- CrLi4F7 (F-43m): r2SCAN+U effective mass of electrons 2.40 m_e
- AlInMnS4 (Imma): r2SCAN effective mass of electrons 0.34 m_e
- Ba2ReH7 (Fmm2): r2SCAN effective mass of electrons 0.94 m_e
- BiBaTe2F (P4/nmm): r2SCAN+rVV10 effective mass of electrons 0.21 m_e
- Fe8O9 (P-1): r2SCAN+U effective mass of electrons 36.00 m_e
- C12H11N3 (P21): r2SCAN+rVV10 effective mass of electrons 17.00 m_e
- (C8H14N2)Br2 (P-1): r2SCAN+rVV10 effective mass of electrons 2.70 m_e
- TlSrF3 (R3c): r2SCAN effective mass of electrons 0.57 m_e